Gd-doped monoclinic HfO₂ (P21/c) with Gd on 6.25% of cation sites and charge-compensating vacancies on 1.56% of O sites, clamped to the polar phase's (111) plane at 0% biaxial strain, in its own lowest orientation, one quasi-random Hf30Gd2O63 cell / r²SCAN+rVV10 (remark: the monoclinic phase is strongly distorted) / average transverse effective charge Z*_T of Gd: 3.97 e / average transverse effective charge Z*_T of Hf: 5.16 e / average transverse effective charge Z*_T of O: -2.58 e
Gd-substituted polar orthorhombic Hf₀.₅Zr₀.₅O₂ with Gd on 6.25% of cation sites and 1.56% of the O sites vacant to compensate it, (111) film at -1% biaxial strain, one quasi-random Hf15Zr15Gd2O63 cell / r²SCAN+rVV10 / average transverse effective charge Z*_T of Gd: 4.04 e / average transverse effective charge Z*_T of Hf: 5.22 e / average transverse effective charge Z*_T of Zr: 5.30 e / average transverse effective charge Z*_T of O: -2.63 e
Gd-doped monoclinic ZrO₂ (P21/c) with Gd on 6.25% of cation sites and charge-compensating vacancies on 1.56% of O sites, clamped to the polar phase's (001) plane at +1% biaxial strain, in its own lowest orientation, one quasi-random Zr30Gd2O63 cell / r²SCAN+rVV10 / average transverse effective charge Z*_T of Gd: 3.97 e / average transverse effective charge Z*_T of Zr: 5.26 e / average transverse effective charge Z*_T of O: -2.63 e